HSE06 hybrid DFT gives a defect pair of a germanium dopant on an yttrium site and an oxygen vacancy defect in cubic yttrium(III) oxide (Ia-3, no. 206) (global-minimum configuration found for each charge state) (remark: its two charges lie on unlike sites or axes; it may have changed its form; not checked against measurements) a transition level above the valence band top at a hydrostatic volume change of -1.5% (+3/+1) of 2.752 eV and a transition level above the valence band top at -2% biaxial strain in the (001) plane in the most favourable orientation (+3/+1) of 2.707 eV. HSE06 hybrid DFT gives a defect pair of a hafnium dopant on a lanthanum site and a zirconium dopant on a lanthanum site in A-type lanthanum(III) oxide (global-minimum configuration found for each charge state) (remark: not checked against measurements) a transition level above the valence band top at a hydrostatic volume change of -1.5% (+2/0) of 4.562 eV, a transition level above the valence band top at a hydrostatic volume change of +1.5% (+2/0) of 4.512 eV, a transition level above the valence band top at -2% biaxial strain in the (001) plane (+2/0) of 4.570 eV, a transition level above the valence band top at +2% biaxial strain in the (001) plane (+2/0) of 4.405 eV, a transition level above the valence band top at -1% strain under uniaxial stress along [100] in the most favourable orientation (+2/0) of 4.507 eV and a transition level above the valence band top at +1% strain under uniaxial stress along [100] in the most favourable orientation (+2/0) of 4.510 eV. HSE06 hybrid DFT gives Si on B's site next to a vacancy of B in cubic BAs (F-43m) (in its lowest form at each charge) (remark: the spin is unsure; not checked against measurements) a transition level above the valence band top at a hydrostatic volume change of -1.5% (0/-1) of 0.768 eV, a transition level above the valence band top at a hydrostatic volume change of +1.5% (0/-1) of 0.780 eV, a transition level above the valence band top at -2% biaxial strain in the (001) plane in the most favourable orientation (0/-1) of 0.764 eV, a transition level above the valence band top at +2% biaxial strain in the (001) plane in the most favourable orientation (0/-1) of 0.584 eV, a transition level above the valence band top at -1% strain under uniaxial stress along [110] in the most favourable orientation (0/-1) of 0.667 eV and a transition level above the valence band top at +1% strain under uniaxial stress along [110] in the most favourable orientation (0/-1) of 0.727 eV. HSE06 hybrid DFT predicts that a sulfur-vacancy complex in cubic diamond (carbon) (global-minimum configuration found for each charge state) has a transition level above the valence band top at a hydrostatic volume change of -1.5% (-1/-2) of 4.753 eV, a transition level above the valence band top at a hydrostatic volume change of +1.5% (-1/-2) of 4.604 eV, a transition level above the valence band top at -2% biaxial strain in the (001) plane in the most favourable orientation (-1/-2) of 4.707 eV, a transition level above the valence band top at +2% biaxial strain in the (001) plane in the most favourable orientation (-1/-2) of 4.247 eV, a transition level above the valence band top at -1% strain under uniaxial stress along [110] in the most favourable orientation (-1/-2) of 4.713 eV and a transition level above the valence band top at +1% strain under uniaxial stress along [110] in the most favourable orientation (-1/-2) of 4.609 eV. HSE06 hybrid DFT gives a defect pair of a calcium dopant on an aluminum site and a nitrogen dopant on an oxygen site in α-aluminium oxide (R-3c, no. 167) (global-minimum configuration found for each charge state) (remark: the supercell may bias an open shell's anisotropy; its two charges lie on unlike sites or axes; not checked against measurements) a transition level above the valence band top at a hydrostatic volume change of -1.5% (0/-1) of 2.304 eV, a transition level above the valence band top at a hydrostatic volume change of +1.5% (0/-1) of 2.285 eV, a transition level above the valence band top at -2% biaxial strain in the (001) plane (0/-1) of 2.429 eV, a transition level above the valence band top at +2% biaxial strain in the (001) plane (0/-1) of 1.977 eV, a transition level above the valence band top at -1% strain under uniaxial stress along [100] in the most favourable orientation (0/-1) of 2.362 eV and a transition level above the valence band top at +1% strain under uniaxial stress along [100] in the most favourable orientation (0/-1) of 2.305 eV. HSE06 hybrid DFT predicts that a defect pair of a scandium dopant on a zirconium site and a scandium dopant on a zirconium site in monoclinic zirconium oxide (P21/c, no. 14) (global-minimum configuration found for each charge state) (remark: the pair may not be bound; its two charges lie on unlike sites or axes; not checked against measurements) has a transition level above the valence band top at a hydrostatic volume change of -1.5% (0/-2) of 1.317 eV, a transition level above the valence band top at a hydrostatic volume change of +1.5% (0/-2) of 1.292 eV, a transition level above the valence band top at -2% biaxial strain in the (001) plane (0/-2) of 1.415 eV, a transition level above the valence band top at +2% biaxial strain in the (001) plane (0/-2) of 1.254 eV, a transition level above the valence band top at -1% strain under uniaxial stress along [100] (0/-2) of 1.329 eV and a transition level above the valence band top at +1% strain under uniaxial stress along [100] (0/-2) of 1.272 eV. HSE06 hybrid DFT gives Zn on Si's site next to interstitial F in diamond cubic Si (Fd-3m) (in its lowest form at each charge) a transition level above the valence band top at a hydrostatic volume change of -1.5% (0/-1) of 0.449 eV, a transition level above the valence band top at a hydrostatic volume change of +1.5% (0/-1) of 0.449 eV, a transition level above the valence band top at +2% biaxial strain in the (001) plane in the most favourable orientation (0/-1) of 0.289 eV, a transition level above the valence band top at -1% strain under uniaxial stress along [110] in the most favourable orientation (0/-1) of 0.402 eV and a transition level above the valence band top at +1% strain under uniaxial stress along [110] in the most favourable orientation (0/-1) of 0.423 eV. HSE06 hybrid DFT predicts that Sn on Zn's site in ZnTe (F-43m) (in its lowest form at each charge) (remark: not checked against measurements) has a transition level above the valence band top at a hydrostatic volume change of -1.5% (+2/+1) of 0.721 eV, a transition level above the valence band top at a hydrostatic volume change of +1.5% (+2/+1) of 0.723 eV, a transition level above the valence band top at -2% biaxial strain in the (001) plane (+2/+1) of 0.658 eV, a transition level above the valence band top at +2% biaxial strain in the (001) plane (+2/+1) of 0.623 eV, a transition level above the valence band top at -1% strain under uniaxial stress along [110] (+2/+1) of 0.671 eV and a transition level above the valence band top at +1% strain under uniaxial stress along [110] (+2/+1) of 0.695 eV.